Within the study of doping limits (r2SCAN, against HSE06's band edges), tetragonal Zr4O5N2 in I4cm is found to have an E_C − E_F at the n-type doping limit of 0.95 eV and a p-type Fermi-level pinning energy above the valence-band maximum of 2.33 eV.
SrCu2GeSe4 in Ama2 was studied in the study of doping limits (r2SCAN, against HSE06's band edges), where its E_C − E_F at the n-type doping limit equals 0.87 eV and its p-type Fermi-level pinning energy above the valence-band maximum equals -0.06 eV.
orthorhombic SrAg2SiSe4 in I222 was studied in the study of doping limits (r2SCAN, against HSE06's band edges), where its E_C − E_F at the n-type doping limit equals 1.08 eV, its p-type Fermi-level pinning energy above the valence-band maximum equals -1.21 eV and its larger of the doping-limit offsets E_C − E_lim(n) and E_lim(p) − E_V equals 1.08 eV.
Within the study of doping limits (r2SCAN, against HSE06's band edges), tetragonal NaMgSb in P4/nmm is found to have an E_C − E_F at the n-type doping limit of -0.11 eV, a p-type Fermi-level pinning energy above the valence-band maximum of -0.23 eV and a min(n-type doping limit below CBM, p-type doping limit above VBM) of -0.23 eV.
Within the study of doping limits (r2SCAN+rVV10, against HSE06's band edges), tetragonal Na2HgSiTe4 in I-42m is found to have an E_C − E_F at the n-type doping limit of 0.04 eV.
triclinic Sr4Zr3TiO12 in P-1 was studied in the study of doping limits (r2SCAN, against HSE06's band edges), where its E_C − E_F at the n-type doping limit equals -0.64 eV and its p-type Fermi-level pinning energy above the valence-band maximum equals 1.37 eV.
trigonal CaMg2N2 in P-3m1 was studied in the study of doping limits (r2SCAN, against HSE06's band edges), where its E_C − E_F at the n-type doping limit equals 0.33 eV, its p-type Fermi-level pinning energy above the valence-band maximum equals 0.20 eV and its larger of the doping-limit offsets E_C − E_lim(n) and E_lim(p) − E_V equals 0.33 eV.
alpha-Zn2P2O7 was studied in the study of doping limits (r2SCAN, against HSE06's band edges), where its E_C − E_F at the n-type doping limit equals 1.24 eV.